Simulation summary

Within r²SCAN, a pyrite PdSe2(100) slab (film 12.6 angstroms in thickness) is found to have a surface energy of 0.27 J/m².
Within r²SCAN, a Li5Sn2(0001) slab (space group No. 166) (film 19.8 angstroms in thickness) (remark: doubtful: it includes the strain energy of another functional's geometry) is found to have a surface energy of 0.78 J/m².
The (100) surface of RhAuPb4 (space group I422) (14.2 Å film) was studied in PET-OMAD-S (machine-learned potential), where its surface energy equals 0.46 J/m².
The (001) surface of monoclinic InGaO3 (space group C2/m) (17.9 Å film) was studied in PBE, where its surface energy equals 1.28 J/m².
Within r²SCAN, a tetragonal Mn2As(001) slab (film 12.6 angstroms in thickness) (remark: doubtful: it includes the strain energy of another functional's geometry) is found to have a surface energy of 0.86 J/m².
The (11-20) surface of delafossite AgAlO2 (space group R-3m) (5.8 Å film) was studied in PBEsol (remark: doubtful: it includes the strain energy of another functional's geometry), where its surface energy equals 1.33 J/m².
Within LDA, the (110) surface of ZrHfN2 (space group P4/mmm) (9.1 Å film) (remark: doubtful: it includes the strain energy of another functional's geometry) is found to have a surface energy of 2.00 J/m².
The (100) surface of Li9Al4 (space group P-1) (4.3 Å film) was studied in LDA (remark: doubtful: it includes the strain energy of another functional's geometry), where its surface energy equals 0.96 J/m².